DFT results

We ran PBEsol on Pb3ZnSTe2Se (space group No. 6) and found that its heat of formation is -0.4 eV per atom.
When BaCaZnTe3 (space group No. 63) (under +6.75% shear between [001] and [100]) is calculated with r²SCAN, the elastic strain energy is 9.541 meV/atom and the shear stress σs is 1.337 GPa.
When rock-salt TiN (space group Fm-3m) (-2% biaxial strain in the (111) plane) is calculated with LDA, the wavenumber of the lowest-lying optical phonon at the Brillouin zone centre (negative if imaginary) is 574.9 1/cm.
We ran r²SCAN on Cu2In (space group R3m) (remark: doubtful) and found that its density of states N(E) averaged over approximately EF ± 0.2 eV is 0.329 states/eV per atom and its mean magnitude of the group velocity on the Fermi surface is 9.024 10⁵ m/s.